Formula; Symmetry; System; Method; Remark; Result
anatase TiO2; I41/amd, No. 141; chromium-on-titanium substitution, charge -1, spin 3/2, about D2d symmetry, nucleus: Ti with 6 O at 1.90 to 2.01 Å, 3.01 Å from the atom with the most spin, mean of 4 alike; PBEsol on HSE06 geometries; hardly checked against measurements for such a metal; "A_iso(⁴⁷Ti) -1.18 MHz; dipolar hyperfine constant T for ⁴⁷Ti (A∥ = a_iso + 2T) -0.16 MHz"
HfZrO4; Pc, No. 7; titanium-on-hafnium substitution complexed with an aluminum-on-zirconium substitution, polar orthorhombic phase, Hf and Zr in alternate (001) planes, charge -2, spin 1/2, about C1 symmetry, nucleus: Ti with 6 O at 2.02 to 2.20 Å, part of the defect and with the most spin; r2SCAN on HSE06 geometries; "transition-metal guests' couplings missed their lab check; much of the isotropic part may be the PAW potential's error; the orbital term is left out, and may be large; in a test radical the isotropic part was over 25% off the all-electron value"; A_iso(⁴⁷Ti) 21.9 MHz
AlN; -; hydrogen at an interstitial site complexed with a titanium-on-aluminum substitution, charge +1, spin 1/2, about Cs symmetry, nucleus: Ti with 4 N at 1.94 to 2.14 Å, part of the defect and with the most spin; r2SCAN on HSE06 geometries; "transition-metal guests' couplings missed their lab check; this charge is never the stable one; much of the isotropic part may be the PAW potential's error; the orbital term is left out, and may be large; in a test radical the isotropic part was over 25% off the all-electron value"; A_iso(⁴⁷Ti) 27.3 MHz